compound, theory, stretched Hf-C bond length in the TS geometry (bond breaking) [Å], "ν_imag of the transition state (magnitude, slab frozen) [1/cm]", net QTAIM charge on the adsorbate in the transition state [e], zero-point energy correction to the forward activation energy [eV]
decomposition of adsorbed Hf(CH3)2 to adsorbed Hf(CH3) and adsorbed CH3 on Hf/N-terminated HfN(100), rev-vdW-DF2, 3.83, 201, -0.57, -0.01